CH$_{3}$N* → CH$_{3}$* + N* on Mo(321); rev-vdW-DF2 (remark: this method missed its lab check); intrinsic activation energy of the surface step, from the adsorbed reactant: 1.47 eV
the reaction RuH(PF2)2(PF3)* → RuH(PF2)2* + PF3* on Ru(0001); rev-vdW-DF2 (remark: this method missed its lab check; only an estimate, as no saddle converged); intrinsic activation energy of the surface step, from the adsorbed reactant: 1.32 eV